First-principles data

DFT-LDA predicts that zinc telluride (ZnTe) (sheared by +6.75% between the [001] and [110] axes) has a strain energy of 13.47 meV per atom and a shear stress component of 2.352 GPa.
mBEEF gives Be6S5O [P31m, No. 157] ((0001) biaxial strain, ε_∥ = +1.6%, ε_⊥ = 0) a strain energy of 5.424 meV per atom and an avg. in-plane stress (+ = tension) of 4.262 GPa.
GFN1-xTB (tight binding) predicts that Ti [P6/mmm] (+1.2% uniaxial strain along [1-100]) has a strain energy of 1.692 meV per atom and an applied uniaxial stress (σ > 0 for tension) of 1.778 GPa.
DFT (PBEsol) predicts that B4PAsSb2 [I-42m] (+1.5% biaxial strain in the (001) plane) has a strain energy of 5.404 meV per atom and an avg. in-plane stress (+ = tension) of 3.761 GPa.
DFT (PBEsol) gives Ba3B2Ti3O12 [P-62m, No. 189] ((0001) biaxial strain, ε_∥ = +1.6%, ε_⊥ = 0) a strain energy of 6.751 meV per atom and an avg. in-plane stress (+ = tension) of 5.116 GPa.
MACE-MPA-0+D3(BJ) (machine-learned potential) predicts that Ga2In3P3As2 [Imm2, No. 44] (+1% biaxial strain parallel to (001)) has a strain energy of 1.189 meV per atom and an avg. in-plane stress (+ = tension) of 0.755 GPa.
DFT (r2SCAN) predicts that Al3P2As [Imm2] (+1% biaxial strain in the (100) plane) has a strain energy of 2.376 meV per atom and an avg. in-plane stress (+ = tension) of 1.784 GPa.
LAK predicts that germanium-III (+3% biaxial strain parallel to (001)) has a strain energy of 17.66 meV per atom and an avg. in-plane stress (+ = tension) of 3.961 GPa.
DFT-LDA gives Mg2SSe [R-3m, No. 166] ((0001) biaxial strain, ε_∥ = -3%, ε_⊥ = 0) a strain energy of 19.67 meV per atom and an avg. in-plane stress (+ = tension) of -6.090 GPa.
DFT (r2SCAN) predicts that Hg3BeTeS3 [R3m, No. 160] (uniaxially strained by -2.4% along [1-100]) has a strain energy of 2.102 meV per atom and an applied uniaxial stress (σ > 0 for tension) of -1.104 GPa.
rev-vdW-DF2 predicts that 3R-WS2 [R3m] (+1.2% uniaxial strain along [1-100]) has a strain energy of 1.646 meV per atom and an applied uniaxial stress (σ > 0 for tension) of 2.641 GPa.
DFT (r2SCAN) predicts that chalcopyrite AgAlS2 [I-42d] (-2% uniaxial strain along [001]) has a strain energy of 0.869 meV per atom and an applied uniaxial stress (σ > 0 for tension) of -0.647 GPa.